Simulation summary

r²SCAN+rVV10 with HSE06 band edges + a hydrogenic model with r²SCAN's band mass run on arsenic(III) selenide (#12), calcium substituting for arsenic, on the 4i site with 6 Se neighbours at a mean 2.68 Å, in the growth that favours it most, with chemical potentials relative to the elements of -4.65 eV for Ca and -0.31 eV for As (remark: not checked against measurements) finished: formation energy with Fermi level at valence band top (charge 0) = 1.03 eV
rev-vdW-DF2//r²SCAN+rVV10 run on pristine Ta(110) surface, reaction MoF6 → MoF5* + F* (dissociative adsorption), 1.23 nm² cell (remark: not checked against measurements; the path was followed in a higher electronic state) finished: adsorption energy before reaction (negative if bound) = -3.05 eV
r²SCAN-D4//ωB97X-D3(BJ) run on intermediate of the gas-phase reaction Hf(N(CH3)2)4 + Si(NH2)4 → Hf(N(CH3)2)3(NH2) + Si(NH2)3(N(CH3)2), singlet, with both the old and the new bonds; second reactant: a molecular model of an amino group; surface modeled: silicon nitride (remark: not checked against measurements) finished: enthalpy at 298 K relative to the separated reactants = -64.0 kJ/mol
r²SCAN run on single interstitial In atom in a-Ti37Al27C36, relaxed from the largest voids, mean over sites (remark: this method missed its lab check; a learned potential made the glass; other atoms move most in some hops; an estimate, as the glass settled further at some sites; single hops understate the barrier to diffusion) finished: solution energy at the easiest hop's saddle (against bulk In) = 2.52 eV
r²SCAN with HSE06 band edges run on Al8SbAs7 (F-43m), P on Al's site, an ordered alloy, on the 16e site with 3 As + 1 Sb neighbours at a mean 2.49 Å finished: zero phonon line (electron capture at charge +2) = 1.01 eV, relaxation energy (electron capture at charge +2) = 0.24 eV, mean phonon energy (electron capture at charge +2) = 28 meV, lower bound on the Huang Rhys factor (electron capture at charge +2) = 8.7, classical barrier to nonradiative capture (electron capture at charge +2) = 0.62 eV, emission width at 300 K (electron capture at charge +2) = 0.27 eV
r²SCAN on HSE06 geometries run on 4H-carborundum, complex of nitrogen in an interstitial position and titanium substituting for silicon, 4H polytype, charge 0, spin 1/2, on the quasi-cubic site of Si, about Cs symmetry, nucleus: Ti with 1 N at 1.92 Å and 4 C at 2.01 to 2.06 Å, part of the defect, 1.92 Å from the atom with the most spin (remark: not checked against measurements) finished: quadrupole coupling eQVzz/h of ⁴⁷Ti = -48.5 MHz
RPBE//r²SCAN+rVV10 run on clean InP(110), neutral C atom on P's site, 1.47 nm² cell (remark: r2SCAN+rVV10 missed its lab check) finished: segregation energy from the sixth atomic layer to the top atomic layer (negative if favourable) = 0.04 eV, segregation energy from the sixth atomic layer to the second atomic layer (negative if favourable) = -0.07 eV, segregation energy from the sixth atomic layer to the third atomic layer (negative if favourable) = 0.11 eV, segregation energy from the sixth atomic layer to the fourth atomic layer (negative if favourable) = -0.02 eV
r²SCAN run on a-Ga-Zn-O (cation ratio Ga:Zn = 1:5), Zn atom (bonded to 4 O at 1.93 to 2.01 Å), defect-free, quenched sample 5 (remark: such values missed their lab check; a learned potential made the glass) finished: quadrupole coupling C_Q of ⁶⁷Zn = 19.2 MHz, field-gradient asymmetry η = 0.85
optB86b-vdW on r²SCAN geometries run on tantalum disilicide (#180), vacancy-mediated migration of indium, on Si's site, paired with a vacancy of Si, rich limits set by the pure elements or spontaneous vacancies, ignoring other compounds (remark: the same calculation in r2SCAN missed its lab check; diffusion in real samples may be far faster) finished: activation energy of diffusion with equilibrium vacancies (Ta-rich) = 1.95 eV, activation energy of diffusion with equilibrium vacancies (Si-rich) = 2.63 eV
rev-vdW-DF2 run on reaction 1/2 [RhCl(CO)2]2(g) + 1/10 Si2H6(g) → Rh(s) + 1/5 SiCl2(g) + 2 CO(g) + 3/5 HCl(g) (remark: this method missed its lab check, putting depositions too far uphill) finished: reaction free energy with each gas at 1 bar (200 °C) = 0.01 eV, reaction free energy with each gas at 1 bar (300 °C) = -0.29 eV, reaction free energy with each gas at 1 bar (400 °C) = -0.59 eV
HSE run on beta-trisilicon tetranitride, rhodium in an interstitial position, charge 0, spin 1/2, about C1 symmetry, nucleus: N with 3 Si at 1.75 Å and 1 Rh at 2.38 Å, 2.38 Å from the atom with the most spin finished: isotropic ¹⁴N hyperfine coupling a = 5.51 MHz, axial ¹⁴N hyperfine coupling b (A∥ = a + 2b) = 1.52 MHz, quadrupole coupling eQVzz/h of ¹⁴N = -1.46 MHz, field-gradient asymmetry η = 0.17, net spin on the atom (in its Voronoi cell) = 0.021 electrons, net s spin on the atom (in its PAW sphere) = 0.002 electrons
HSE06 on r²SCAN geometries run on a-In-Ga-O (cation ratio In:Ga = 1:5), O atom (bonded to 1 In and 2 Ga at 1.83 to 2.13 Å), defect-free, quenched sample 7 (remark: such values missed their lab check; a learned potential made the glass; the sign means little, as η is near 1) finished: quadrupole coupling C_Q of ¹⁷O = -4.11 MHz